Calculated properties

We ran r2SCAN ΔSCF on r2SCAN+rVV10 geometries on a surface Si atom (bonded to O and 2 C, and to C of the adsorbate; 1.4 Å below the adsorbate-free surface's top heavy atom) beside reacted hexafluorobutadiene (turned into C5H3F6 (with CH3 from the slab, on Si)) on α-cristobalite SiO2(101) with 2.4 OSiMe3 and 2.4 OH per nm² (coverage 0.61 per nm²) (remark: its lab check passed, but had no case like this; one of several forms of this termination; other products may be lower) and found that its binding energy Eb of the silicon 2p3/2 level with respect to the vacuum level of the surface without adsorbates (calibrated to one measured line) is 106.17 eV, its Si 2p3/2 core-level shift with respect to the substrate line is -1.67 eV, its initial-state component of the Si 2p3/2 binding energy shift with respect to the substrate line is -1.20 eV and its Si 2p3/2 core-level shift from the substrate line (final-state part only) is -0.47 eV. When Au segregant at the coincidence interface between Cu(111) and β-Si3N4(0001) (solute coverage 1 atom per 0.50 nm², 9:1 coincidence cell, 0° rotation, Si3N4 strained -0.3% and -0.3%) is calculated with r2SCAN (remark: not checked against measurements; an idealized interface, with no sites tried inside the Si3N4), the minimum segregation energy over all sites, relative to a substitutional site in bulk Cu (negative if bound) is -0.23 eV. We ran r2SCAN+rVV10 on a surface Si atom (bonded to 3 Si, and to F of the adsorbate; 0.3 Å below the adsorbate-free surface's top heavy atom; one of 2 alike) beside reacted XeF2 (split into Xe (with no bond to the surface) and 2 × F (on Si)) on clean Si(100)-p(2×2) with buckled dimers (areal coverage of 0.85 per square nanometer) (remark: other products may be lower) and found that its min. Si-Si bond distance is 2.36 Å, its largest bond length d(Si–Si) is 2.41 Å and its interatomic distance of the Si-F bond (substrate to adsorbate) is 1.61 Å. When polar orthorhombic HfO2 (space group Pca2_1) with compensating V_O on 1.56% of O sites and Al on 6.25% of cation sites, the dopants filling adjacent cation planes normal to the b axis in turn (Hf30Al2O63 supercell, cell shape and volume relaxed to zero stress) is calculated with PBEsol, the ⟨ε^S⟩, static relative permittivity is 23.0, the ε11^S (static, a = long axis) is 19.1, the εb at fixed strain (static) is 25.1 and the κ along the polar axis c (static, fixed strain) is 24.9.